Task: estimate the CHGNet 0.3.0 (machine-learned potential) result for B2 RuAl in Pm-3m (+2% biaxial strain in the (111) plane, other dimensions held) (remark: without LO-TO splitting).
Answer: top zone-centre optical mode 143 cm^-1

Q: What does PET-MAD-S 1.6 (machine-learned potential) give for copper hafnium fluoride (CuHfF6) in No. 2 (remark: doubtful; without LO-TO splitting)?
A: The top zone-centre optical mode is 624 cm^-1.

Task: estimate the PET-OMAD-S (machine-learned potential) result for Cu2Nb3S6Te in No. 38 (remark: without LO-TO splitting).
Answer: top zone-centre optical mode 454 cm^-1

When unstrained NbC (Fm-3m) is measured, the zone-centre TO phonon is 17 THz (zone-centre optical mode, TO and LO not distinguished).
Q: What does PBE give for rock-salt columbium carbide in No. 225 (+0.8% biaxial strain in the (001) plane) (remark: without LO-TO splitting)?
A: The top zone-centre optical mode is 526 cm^-1.

Task: estimate the PET-OMat-S (machine-learned potential) result for MnNiCo2 in P4mm (remark: without LO-TO splitting).
Answer: top zone-centre optical mode 265 cm^-1

Task: estimate the MACE-MPA-0 (machine-learned potential) result for Nb6CoCu intermetallic in No. 200 (remark: without LO-TO splitting).
Answer: top zone-centre optical mode 251 cm^-1

Q: What does PET-OMAD-S (machine-learned potential) give for InGa2P2As in I-4m2 (remark: without LO-TO splitting)?
A: The top zone-centre optical mode is 338 cm^-1.

Q: What does PBE give for a freestanding sheet of HfSSe (+0.8% uniaxial strain along a shortest lattice vector) (remark: without LO-TO splitting)?
A: The top zone-centre optical mode is 305 cm^-1.